O vacancy with added F near the interface of SiO2 on the polar faces of 4H-SiC (model 3), a-SiO2, 0.8 Å from interface 1 with the Si-terminated (0001) face of 4H-SiC by TASK (remark: one site in one model; the passivant doesn't stay bonded at the defect; the same calculation in HSE06 missed its lab check) → transition level above valence band of 4H-SiC (0/-1) 2.00 eV